First-principles data

According to DFT-PBE, OsV6Ge (Pm-3) (-1.5% strain applied along the [110] axis) has a volume per atom of 13.5 Å3/atom.
According to PW91, half-Heusler YNiBi (F-43m) has a bulk modulus B of 81 GPa.